Q: What does DFT-HSE06 give for an adatom of Fe on free-standing monolayer 2H-MoTe2 (remark: the same atoms are lower as another defect; such sites, shapes and spins missed their lab check)?
A: The Bader charge of the Fe atom in charge state 0 is 0.41 e, the Fe–Te bond length to the nearest neighbor (q = -1) is 2.59 angstrom, the Fe height above the top atomic layer in charge state -1 is 1.47 angstrom and the Bader charge of the Fe atom in charge state -1 is 0.41 e.